Q: What does MS0 give for SnGe2C2 (Imm2) (remark: doubtful: it includes the strain energy of another functional's geometry)?
A: The E_form is 1.17 eV/atom.

Task: estimate the MS0 result for SnGe4C (Cm) (remark: doubtful: it includes the strain energy of another functional's geometry).
Answer: E_form 0.41 eV/atom

Task: estimate the PET-MAD-S 1.6 (machine-learned potential) result for Ga6AlP6Sb (R3m).
Answer: E_form -0.47 eV/atom

Task: estimate the revTPSS result for ilmenite-type ZnGeO3 (remark: doubtful: it includes the strain energy of another functional's geometry).
Answer: E_form -1.58 eV/atom

Q: What does PBEsol give for WIr5 (Amm2)?
A: The E_form is -0.17 eV/atom.

Task: estimate the SevenNet-l3i5 (machine-learned potential) result for Y6ScGaN8 (P2/m).
Answer: E_form -1.49 eV/atom

Q: What does PBEsol give for Ru3Co4Sn2 (P-3m1) (remark: not the ground state)?
A: The E_form is 0.23 eV/atom.

Task: estimate the PBEsol result for CsBrF6 (R-3m).
Answer: E_form -1.62 eV/atom

Q: What does WC give for NbCu3 (Fm-3m) (remark: doubtful: it includes the strain energy of another functional's geometry)?
A: The E_form is 0.07 eV/atom.

Q: What does HSE06 give for LaRhGa4Si2 (P4/mmm)?
A: The E_form is -0.59 eV/atom.

Task: estimate the PET-OMAD-S (machine-learned potential) result for Cs2TeCl4Br2 (I4/mmm).
Answer: E_form -1.32 eV/atom

Task: estimate the PBEsol result for Ca2LaNbO6 (C2/m).
Answer: E_form -3.07 eV/atom

Task: estimate the HSE06 result for Ni3Ag (Pmm2) (remark: doubtful: it includes the strain energy of another functional's geometry).
Answer: E_form 0.18 eV/atom

Q: What does TM give for TaPt6Sn (P4/mmm)?
A: The E_form is -0.56 eV/atom.

Task: estimate the r2SCAN result for CaCr2O5 (P21/m) (remark: not the ground state; doubtful).
Answer: E_form -2.41 eV/atom

Q: What does PBEsol give for YMnCoGe2 (I-4m2)?
A: The E_form is -0.58 eV/atom.

Task: estimate the r2SCAN result for WMnFeGa (F-43m).
Answer: E_form 0.07 eV/atom

Q: What does MACE-MPA-0 (machine-learned potential) give for Co5SnAs2 (Immm)?
A: The E_form is -0.10 eV/atom.

Q: What does r2SCAN give for Zr2Ta2NbFe (C2/m)?
A: The E_form is -0.02 eV/atom.

Q: What does LDA give for La2Ir3CuZn4 (P-4m2) (remark: doubtful: it includes the strain energy of another functional's geometry)?
A: The E_form is -0.36 eV/atom.

Task: estimate the SevenNet-0 (machine-learned potential) result for AgTlO2 (R-3m).
Answer: E_form -0.52 eV/atom

Q: What does PET-OMat-S (machine-learned potential) give for NaIBr2 (R-3m)?
A: The E_form is -0.98 eV/atom.

Task: estimate the WC result for Sc7Ni2Te2 (Imm2) (remark: doubtful: it includes the strain energy of another functional's geometry).
Answer: E_form -0.67 eV/atom

Task: estimate the optB88-vdW result for TaTi2Mo3 (I4/mmm) (remark: doubtful: it includes the strain energy of another functional's geometry).
Answer: E_form -0.12 eV/atom

Q: What does r2SCAN give for Ti2PdAgGa4 (Amm2)?
A: The E_form is -0.33 eV/atom.

Q: What does optB88-vdW give for AuSi2 (I4/mmm) (remark: doubtful: it includes the strain energy of another functional's geometry)?
A: The E_form is 0.54 eV/atom.

Task: estimate the LDA result for W2Mo2S5Te3 (P3m1) (remark: doubtful: it includes the strain energy of another functional's geometry).
Answer: E_form -0.69 eV/atom

Q: What does PBEsol give for CuInSeS (C2) (P1 order with 50% unlike pairs)?
A: The E_form is -0.40 eV/atom.

Task: estimate the WC result for NaAgTlPO4 (I-4).
Answer: E_form -1.62 eV/atom

Q: What does rev-vdW-DF2 give for ZrW3SSe7 (Cm)?
A: The E_form is -0.64 eV/atom.

Task: estimate the r2SCAN result for Nb6FePd (Pm-3).
Answer: E_form -0.03 eV/atom

Task: estimate the AM05 result for CdGa2AsPO7 (R3) (remark: doubtful: it includes the strain energy of another functional's geometry).
Answer: E_form -1.41 eV/atom